Formula & Symmetry & System & Method & Remark & Defect formation energy [eV] \\
\hline
orthorhombic CsK$_2$CdF$_5$ & Immm, #71 & neutral Cd vacancy defect ($\mathrm{Vac_{Cd}}$), 36-atom simulation cell, with respect to the elemental phases & SevenNet-0 (machine-learned potential) & - & 6.11 \\
hexagonal CaAuAs & P6$_3$mc, #186 & neutral As-on-Au antisite ($\mathrm{As_{Au}}$), 24-atom simulation cell, with respect to the elemental phases & LDA & doubtful: it includes the strain energy of another functional's geometry & 1.45 \\